intermetallic Ni₃Cu₂Al₅ (space group #123) (slab: large) was studied in r2SCAN, where its E_ads(H) from r2SCAN equals -0.46 eV, its CH₃ adsorption energy (r2SCAN) equals 0.78 eV and its r2SCAN adsorption energy of H relative to that of CH₃ equals -1.24 eV.
The (0001) surface plane of cadmium rhodium oxide CdRhO₃ (space group #148) (slab: large) was studied in r2SCAN, where its E_ads(H) from r2SCAN equals -1.10 eV, its OH adsorption energy (r2SCAN) equals 1.05 eV and its r2SCAN adsorption energy of H relative to that of OH equals -2.15 eV.